With r2SCAN meta-GGA, we obtain for MgMn4S8 [R-3m] a calculated band-gap energy of 0.00 eV.

Calculations on La2YGe6 [Amm2, no. 38] with r2SCAN meta-GGA yield a magnetization M of 0.00 Bohr magnetons per atom.